Calculated properties

- uncovered Pt(111) substrate, one impact of a neutral 6.8 eV Xe atom, 45° off-normal incidence, aimed along a line 0.88 Å from one top-layer Pt atom and 1.29 Å from another, substrate temperature 0 K: r²SCAN molecular dynamics (remark: one trajectory, not a mean) greatest depth of the Xe (below the host's highest atom, negative above it) -1.84 Å, closest approach of the projectile to any Pt atom 2.14 Å, greatest recoil energy of any of the slab's Pt atoms 2.04 eV
- diamond (carbon), N(i) center, zero net charge, N↑ − N↓ = 1: PBEsol (partly with r²SCAN force constants) + T-matrix (remark: not checked against measurements; leaves out scattering by the defect's spin or reorientation; from a small supercell, whose images affect the defect strongly) resonant phonon-scattering frequency 10 THz
- hydroxylated α-cristobalite SiO2(101) with 4.9 single silanols per nm², etch step (*NH)2(*O)SiF + HF(g) + HF(g) → (*NH)(*O)SiF2···*NH2 + HF(g) (HF adding across the Si-N back bond, with a second HF as the proton's relay; NH in place of two of the site's O neighbours), cell area 1.63 nm²: r²SCAN+rVV10 (remark: this method missed its lab check on barriers; a better way to the gas may need less; a higher saddle may lie on the way; the saddle covers only a later part of the step) overall barrier (largest rise from any state to a later one, desorption included) 0.75 eV
- rock-salt magnesium oxide, O(i) center, charge -1, spin 1/2, about D3d symmetry, nucleus: Mg with 6 O at 1.85 to 2.25 Å, 1.85 Å from the atom with the most spin, mean of 6 alike: HSE06 hybrid DFT (remark: this charge is never the stable one; the isotropic part lacks core polarization) principal ²⁵Mg hyperfine value (smallest in size) 2.59 MHz, principal ²⁵Mg hyperfine value (middle in size) 3.15 MHz, principal ²⁵Mg hyperfine value (largest in size) 3.42 MHz
- the gas-phase reaction Ta(NtBu)(NEt2)3 → Ta(NtBu)(NHEt)(NEt2)2 + C2H4: transition-state theory on ωB97M-V//PBE0-D3(BJ) (remark: not checked against measurements) log10 of the high-pressure rate constant in s⁻¹ (200 °C) -17.7, log10 of the high-pressure rate constant in s⁻¹ (300 °C) -12.2, log10 of the high-pressure rate constant in s⁻¹ (400 °C) -8.4
- 4H-silicon carbide (P6_3mc), Ag(i) center, total magnetic moment 1 μB for q = +2 and 0 μB for q = +1, metastable configuration at q = +1: DD-r²SCAN mass-weighted displacement ΔQ between the charge states (+2/+1) 0.70 amu^½ Å, largest displacement of an atom between the charge states (+2/+1) 0.06 Å
- clean C54-TiSi2(001) surface, tetrakis(dimethylamido)hafnium adsorbed on a full inhibitor layer of bis(dimethylamino)dimethylsilane (bound by SiMe2(NMe2)2 → SiC4H12N* + C2H6N*; 1.3 per nm²), 10 Pa gas pressure, 1.57 nm² cell: transition-state theory on rev-vdW-DF2//r²SCAN+rVV10 (remark: not checked against measurements; the slab has a lower form; with estimated vibrations) log10 of the equilibrium fractional coverage by the intact molecule, ignoring reactions (250 °C) -10.2
- amorphous In-Ga-Zn-O (In:Ga:Zn = 1:1:2), Zn atom (bonded to 3 O; 3.46 Å from the defect) at an O vacancy holding two H (charge +2; as one H on metal and a hydroxyl; the missing O was bonded to 1 In, 1 Ga and 2 Zn; nearest metals In at 2.0 Å, Zn at 2.2 Å, Zn at 2.4 Å, Ga at 2.6 Å and Zn at 3.5 Å): HSE06 on r²SCAN geometries (remark: such values missed their lab check; a learned potential made the glass; includes a lasting rearrangement of the glass) quadrupole coupling C_Q of ⁶⁷Zn 51.1 MHz